{"formula": "rutile SnO2", "sg": "P42/mnm", "case": "vacancy of O next to interstitial H", "xc": "HSE06", "pairing energy (E_F at the VBM, positive means attraction) [eV]": -0.60, "pairing energy (E_F at midgap, positive means attraction) [eV]": -0.60}
{"formula": "C16H12N2O8", "sg": "P-1, no. 2", "case": "C vacancy defect, 2i site, fractional coordinates 0.31, 0.14, 0.06, in equilibrium with the competing phases the host would decompose into", "xc": "r²SCAN+rVV10 with HSE06 band edges", "formation energy ΔE_f with the Fermi level at the center of the bandgap [eV]": 0.33}